When RuAg4 (space group R-3m) (on the lattice of RuPt4) is calculated with PBEsol (remark: doubtful), the net spin moment is 0.11 μ_B/atom. When MgCdHgMnO₄ (space group Cm, No. 8) (on the lattice of MgCdHgZnO4) is calculated with r2SCAN, the net spin moment is 0.59 μ_B/atom.